First-principles data

SCAN+rVV10 run on Zr4NbC5 (I4/mmm) finished: enthalpy of formation = -0.97 eV atom⁻¹